| compound | space group | case | functional | remark | result | measured |
|---|---|---|---|---|---|---|
| VSn₃Sr₄O₁₂ | P2₁/c | - | r2SCAN+U | the magnetic order is undecided | largest atomic moment 0.74 μB; magnetisation 0.00 T; lead of parallel spins over the best other order 0.0 meV per magnetic atom | - |
| HfCoBi₂O₆ | P2₁/c | - | r2SCAN+U | - | volume 13.0 Å³/atom | - |
| Fe₃Ba₂As₄ | Ibam | - | r2SCAN | - | density 5.77 g/cm³; energy above competing phases 45 meV/atom; cohesive energy 3.97 eV/atom; states at Fermi level 0.04 per eV per atom | - |
| Sn₂Rb₂O₃ | R3̄m | - | r2SCAN | - | density 4.62 g/cm³; energy above competing phases -70 meV/atom | - |
| BF₃ | P2₁2₁2₁ | - | r2SCAN+D4 | - | formation energy -3.00 eV/atom | - |
| kesterite SnZnNa₂S₄ | - | - | HSE06 with spin-orbit coupling | - | computed band gap 3.13 eV | band gap 3.1 eV (tetragonal) |
| ReAg₃O₅ | P3̄ | - | r2SCAN | - | computed least direct gap 0.66 eV | - |
| GaNiSiH | I4/mmm | - | r2SCAN | - | volume 11.4 Å³/atom | - |
| Sn₂Mn₂Ba | I4/mmm | - | r2SCAN+rVV10 | - | density 6.16 g/cm³; energy above competing phases -18 meV/atom; cohesive energy 3.67 eV/atom; states at Fermi level 0.15 per eV per atom | - |
| Sr2TiO4 | P21/c | (100) surface, another cut | r2SCAN | - | surface energy 1.12 J/m2 | - |
| MnCoRb₂S₄ | C2 | - | r2SCAN | - | volume 26.6 Å³/atom | - |
| RhNa₃F₆ | Fddd | - | r2SCAN | - | magnetic moment 0.00 μB/atom | - |
| BaSiB₂O₆ | P2₁2₁2₁ | - | r2SCAN | - | density 4.07 g/cm³; energy above competing phases 65 meV/atom; cohesive energy 6.52 eV/atom | - |
| Li4SrN2 | I41/amd | - | HSE06 | - | formation energy -0.43 eV/atom | - |
| Ru₄Mn₃CeO₁₂ | Im3̄ | - | r2SCAN+U | - | density 6.95 g/cm³; energy above competing phases 58 meV/atom; states at Fermi level 0.39 per eV per atom | - |
| ordered K₁.₅Li₁.₅As | R3̄m | - | r2SCAN | - | volume 28.4 Å³/atom | - |